Calculated properties

amorphous Ga-Zn mixed oxide with a molar Ga-to-Zn ratio of 1:5, O atom (of those within 4 Å) whose 1s level changes most at an O vacancy (charge 0)
functional: LAK with a full core hole on r2SCAN geometries
remark: such values missed their lab check; a learned potential made the glass; some sites include a lasting rearrangement of the glass
center of gravity of the O K-edge absorption between 528 and 548 eV, averaged over the 8 sites with 1 Ga and 2 Zn nearest neighbors (1 eV broadening, calibrated against the experimental ZnO peak): 538.67 eV
center of gravity of the O K-edge absorption between 528 and 548 eV, averaged over the 6 sites with 1 Ga and 3 Zn nearest neighbors (1 eV broadening, calibrated against the experimental ZnO peak): 538.64 eV
centre of gravity of the oxygen K-edge absorption spectrum over 528–548 eV, with 1 eV broadening and calibration to the measured peak of ZnO, averaged across the 3 sites with 3 Zn as bonded neighbours: 538.60 eV
centre of gravity of the oxygen K-edge absorption spectrum over 528–548 eV, with 1 eV broadening and calibration to the measured peak of ZnO, averaged across the 9 sites with 4 Zn as bonded neighbours: 538.66 eV
mean change in the oxygen K-edge X-ray absorption onset energy of the same atom on introducing the defect (28 sites): -0.28 eV
minimum signed shift among 28 sites of the O K-edge NEXAFS onset from that of the same atom in the defect-free cell: -0.68 eV

amorphous InGaZnO_x (In/Ga/Zn molar ratio 1/1/4), random O atom, no defects
functional: r2SCAN with a full core hole
remark: such values missed their lab check; a learned potential made the glass
center of gravity of the O K-edge absorption between 528 and 548 eV, averaged over the 11 sites with 1 Ga and 2 Zn nearest neighbors (1 eV broadening, calibrated against the experimental ZnO peak): 538.63 eV
center of gravity of the O K-edge absorption between 528 and 548 eV, averaged over the 3 sites with 2 In and 2 Zn nearest neighbors (1 eV broadening, calibrated against the experimental ZnO peak): 538.29 eV
O K-edge XAS centroid (528–548 eV, 1 eV broadening, calibrated to the measured ZnO peak, averaged over the 3 O sites bonded to 1 In, 2 Ga and 1 Zn): 538.71 eV
O K-edge XAS centroid (528–548 eV, 1 eV broadening, calibrated to the measured ZnO peak, averaged over the 6 O sites bonded to 1 In, 1 Ga and 1 Zn): 538.53 eV
O K-edge XAS centroid (528–548 eV, 1 eV broadening, calibrated to the measured ZnO peak, averaged over the 4 O sites bonded to 1 In, 1 Ga and 2 Zn): 538.56 eV

underdense amorphous InGaZnO₄ of density 5.53 g/cm³, hydroxyl's O at interstitial H (charge +1)
functional: LAK with a full core hole on r2SCAN geometries
remark: such values missed their lab check; a learned potential made the glass; some sites aren't minima in HSE06; some sites include a lasting rearrangement of the glass
center of gravity of the O K-edge absorption between 528 and 548 eV, averaged over the 4 sites with 1 In and 1 Ga nearest neighbors (1 eV broadening, calibrated against the experimental ZnO peak): 539.42 eV
O K-edge XAS centroid (528–548 eV, 1 eV broadening, calibrated to the measured ZnO peak, averaged over the 3 O sites bonded to 1 In, 1 Ga and 1 Zn): 539.54 eV
mean change in the oxygen K-edge X-ray absorption onset energy of the same atom on introducing the defect (37 sites): 1.78 eV
minimum signed shift among 37 sites of the O K-edge NEXAFS onset from that of the same atom in the defect-free cell: 0.89 eV
ΔE_onset (O K-edge XAS, same atom with defect minus without, max over 37 sites): 2.66 eV
O K-edge onset shift std. dev. (1σ, 37 sites): 0.40 eV